Calculated properties

## wurtzite GaN (space group P63mc), As on N's site next to Zn on Ga's site, charge 0, spin 1/2, about Cs symmetry, nucleus: N with 3 Ga at 1.92 to 1.93 Å and 1 Zn at 1.96 Å, 3.27 Å from the atom with the most spin
DD-PBE0 on HSE06 geometries results
a_iso(¹⁴N): 6.31 MHz
¹⁴N anisotropic hyperfine constant b (A∥ = a + 2b): 3.64 MHz
CQ(¹⁴N): -0.69 MHz
net spin within the atom's Voronoi cell: 0.067 electrons

## boron nitride (space group F-43m), pair made of Mg replacing B and H in an interstitial position, charge +1, spin 1/2, about Cs symmetry, nucleus: N with 3 B at 1.52 Å and 1 Mg at 1.86 Å, with the most spin
DD-PBE0 on HSE06 geometries results
remark: probably depends on the cell's size
a_iso(¹⁴N): 14.0 MHz
¹⁴N anisotropic hyperfine constant b (A∥ = a + 2b): 18.1 MHz
net spin within the atom's Voronoi cell: 0.314 electrons